Q: What does MN12-SX give for GaBP2 (P-4m2) (+1% uniaxial strain along [001], other dimensions held)?
A: The computed band-gap energy is 1.03 eV.

Q: What does AM05 give for CMoNTi (Pmm2)?
A: The computed band-gap energy is 0.00 eV.

Q: What does AM05 give for AlF₆Y (Fm-3m) (remark: doubtful: it includes the strain energy of another functional's geometry)?
A: The ΔHf is -3.80 eV atom⁻¹.

Task: estimate the PET-OMat-S (machine-learned potential) result for AuMg₃Zn₂ (Amm2).
Answer: lowest zone-center optical phonon frequency (negative if imaginary) 63.09 1/cm

Task: estimate the HISS+SOC result for AlIn₃N₃Sb (R3m).
Answer: computed band-gap energy 0.00 eV

Q: What does DFT (PBEsol) give for Cd₆Se₇Zn (R3m)?
A: The volume is 27.3 A^3/atom.

Task: estimate the rMGGAC result for Hg₂InKSe₄ (I222) (remark: doubtful: the run may have ended in a false, metastable or unconverged electronic or spin state).
Answer: computed minimum direct band gap 2.379 eV

Q: What does PET-OMAD-S (machine-learned potential) give for CdGa₄P₄Se (R3m)?
A: The ΔHf is -0.40 eV atom⁻¹.